Simulation summary

Compound & Symmetry & System & Theory & Remark & Result \\
\hline
Cs$_2$Cd$_3$S$_4$ & Ccce, No. 68 & - & DD-RSH-CAM with spin-orbit coupling & - & offset of the lowest direct gap above the band gap calculated with DD-RSH-CAM 0.00 eV \\
Sm$_2$MgPdO$_6$ & P2$_1$/c, No. 14 & - & r²SCAN & 4f moments left out & magnetic moment 0.00 μ_B/atom \\
L12 TiPt3 & Pm-3m & neutral Pt vacancy & r2SCAN with the RPA's correction & - & V_Pt formation energy (RPA-corrected) 2.22 eV \\
orthorhombic ZnSiN2 & Pna21 & (110) surface & r2SCAN+rVV10 & may be polar & γ$_{surf}$ 2.58 J m-2 \\
LuNi$_3$Cu$_2$ & R3m, No. 160 & - & r²SCAN & - & E$_{form}$ -0.25 eV per atom \\
SnGeClF$_3$ & Aem2, No. 39 & - & r2SCAN+rVV10 & - & E$_{form}$ -2.01 eV per atom \\
ordered Ga$_{0.75}$Al$_{0.25}$N & Pmn2$_1$, No. 31 & - & r²SCAN & - & modulus of elasticity in shear 118 GPa; Young's modulus 297 GPa \\
Li$_2$Ca$_2$MgSn$_2$Te$_6$ & R3m, No. 160 & - & r²SCAN & - & volume 30.9 Å3/atom \\